Within HSE06 on r²SCAN geometries, a Zn atom (bonded to 4 O; 2.88 Å from the defect) at interstitial H (charge +1; as a hydroxyl; nearest metals Ga at 2.4 Å, In at 2.7 Å, Ga at 2.8 Å, Zn at 2.9 Å and Ga at 2.9 Å) in amorphous InGaZnO4 of low density (5.53 g/cm³) (remark: such values missed their lab check; a learned potential made the glass) is found to have a ⁶⁷Zn NQCC (C_Q) of -12.1 MHz.